First-principles data

We ran PET-OMat-S (machine-learned potential) on V_{Cr}^{×} (site 1 of 2) in tantalum chromium carbide Ta4Cr2C3 (P3m1, no. 156) (36 atoms per supercell, pure elements as reference) and found that its energy of formation is 3.00 eV.
When the (110) surface of CrMn2Ni (P4/mmm) (4.1 Å film) is calculated with MEAM (force field), the surface energy σ is 1.55 J/m^2.
When Ru substituting for Ta in M'-YTaO4 (P2/c) (1 in 4) is calculated with r²SCAN, the ΔE_sub is 7.90 eV.
When the (11-20) surface of PtCuAl3 (P3m1) (8.4 Å film) is calculated with AM05 (remark: doubtful: it includes the strain energy of another functional's geometry), the surface energy σ is 1.50 J/m^2.
When a (010) slab of orthorhombic GeN2Zn (Pna21, no. 33) (9.6 Å thick) is calculated with PBEsol, the ⟨dNN⟩ is 1.872 Å, the extent of the slab's atomic coordinates along the surface normal is 8.389 Å and the shortest interatomic distance d_min is 1.778 Å.
We ran HSE06 on a (001) slab of perovskite CrO3Sc (5.0 Å thick) (remark: not the ground state) and found that its maximum local spin moment is 2.514 μB.
When As_{Nb} (12-fold site) in niobium selenide Nb5Se4 (I4/m, no. 87) (on 1 of 15 sublattice sites) is calculated with r²SCAN, the density of states within about 0.4 eV of the Fermi energy is 0.431 states/eV per atom.
When a sheet of Pt2STe3 is calculated with WC, the ionization energy is 4.73 eV.